compound & system & functional & remark & A$_{iso}$(C-13) at the site of maximum spin density, q = +1 [MHz] \\
\hline
V_O decorated with 2 F near the interface between SiO$_{2}$ and the (11-20) face of 4H-SiC & depth in a-SiO$_{2}$ = 0.6 Å, relative to interface 1 & HSE & one site in one model; its rebonding leaves an atom further out short of a bond; this method missed its lab check & 105.8 \\